Compound & Space group & Functional & Remark & Mixing energy relative to LaAsO4 and SbAsO4 in the I41/a structure [meV per atom] \\
\hline
LaSbAs2O8 & I-4, no. 82 & HSE & doubtful: the cell and its end members may not have kept one structure & 9.327 \\